Simulation summary

Within r2SCAN-D4/SMD//B3LYP-D4 with no outer waters, the aqueous conversion of [Hf(HO2)(O2)(OH)3(H2O)]²⁻ (distorted pentagonal bipyramidal, singlet, ligand bound by 3 O, protonated at O) to [Hf(HO2)2(OH)4]²⁻ (octahedral, singlet, ligand bound by 2 O, protonated at O ×2) (balanced by liquid water; ligand, in any protonation state: peroxide) (remark: not checked against measurements) is found to have a Gibbs energy change under standard-state conditions at 25 °C of 5.7 kJ/mol.